TlNO2 in P3121, #152 by HSE06 -> calculated minimum direct band gap 3.290 eV
(100) PtLaGe3 surface in I4mm, #107, film thickness 6.7 Å by r2SCAN -> electronic density of states near the Fermi level (within about 0.2 eV) 0.501 states/eV per atom
RbSbTe2 in R3m, (11-20) surface, 8.9 Å film by WC (remark: doubtful: it includes the strain energy of another functional's geometry) -> surface energy γ 0.3 J/m^2
PuH3 in P-3m1 by PBEsol+SOC -> electronic density of states near the Fermi level (within about 0.4 eV) 1.046 states/eV per atom, largest atomic spin magnetic moment 4.370 μB, maximum absolute local orbital moment 2.589 μB
TiZrHf3Se10, Sb_Se (site 2 of 10) in a sheet, substituted fraction x = 1/20 by optPBE-vdW (remark: doubtful: it includes the strain energy of another functional's geometry) -> substitution energy 2.3 eV
Mg2VI6 in P-31m by r2SCAN -> largest atomic spin magnetic moment 2.653 μB
TaW3Mo8 in Immm, (001) surface, 14.2 Å film by PBEsol -> surface energy γ 3.7 J/m^2
(0001) Zr4Hf2Sc surface in R-3m, #166, film thickness 17.9 Å by HSE06 (remark: doubtful: it includes the strain energy of another functional's geometry) -> surface energy γ 1.8 J/m^2
(110) V3SrO8 surface in C2/m, #12, film thickness 9.3 Å by SOGGA -> magnetization M 0.1 μB/atom
SnWF5 in C2/c, #15 by r2SCAN -> formation energy -2.1 eV per atom
CuAgSr, film, in (11-20) orientation,, approx. thickness 11 Å, Au instead of the outermost Ag by r2SCAN -> work function φ 3.1 eV
InClBr2 in P1, #1, 2D slab, N = 2 layers by HSE06+D3 -> calculated minimum direct band gap 4.400 eV